Computed values

r2SCAN with HSE06 band edges predicts that Sc$_3$Si$_5$ deposited on Cd$_2$SeTe(110) (remark: this method failed a lab check: a barrier's change between two contacts on one III–V crystal; this method failed a lab check: a barrier's change between two nitrides or other such compounds on Si or Ge) has a barrier height Φ$_{Bn}$ of -0.11 eV and a barrier height Φ$_{Bp}$ of 1.21 eV.